DFT results

## tetragonal lead zirconium oxide PbZrO3 (P4mm, tetragonal)
rev-vdW-DF2 results
directionally averaged hole effective mass (harmonic mean): 0.549 m0

## rhombohedral BaSnCSe (R3m, rhombohedral), at 2 GPa
PBEsol results
remark: doubtful
D(E) averaged from about 0.2 eV below to about 0.2 eV above EF: 0.299 states/eV per atom

## tetragonal hafnium zirconium niobium nitride Hf2Zr2NbN5 (I4/mmm, tetragonal), +1% biaxial strain parallel to (110)
PBE results
lattice strain Δd/d0 of the (110) planes: -0.354 %

## Mo4S5SeTe2 (P3m1)
LDA results
D(E) averaged from about 0.4 eV below to about 0.4 eV above EF: 0.101 states/eV per atom

## tetragonal ordered CdSe0.5Te0.5 (P-4m2, tetragonal)
HSE03 results
calculated smallest valence-to-conduction band gap at the same k-point: 1.052 eV

## trigonal potassium praseodymium hydride KPrH2 (P-3m1, trigonal), at 1.5 GPa
PBEsol results
a: 3.362 angstrom
lattice parameter c: 6.732 angstrom
mass density: 4.587 g/cm3
average nearest-neighbor distance ⟨dNN⟩: 2.506 angstrom

## monoclinic molybdenum rhenium sulfide MoReS4 (Pm, monoclinic), +2% biaxial strain parallel to (001)
PBE+D3(BJ) results
remark: doubtful: the average over energy may be far from the value at the Fermi level itself, and can even change the other way
D(E) averaged from about 0.2 eV below to about 0.2 eV above EF: 0.541 states/eV per atom

## Cs2TiCl3Br3 (R3m), at 3 GPa
HSE06 results
calculated band gap: 2.62 eV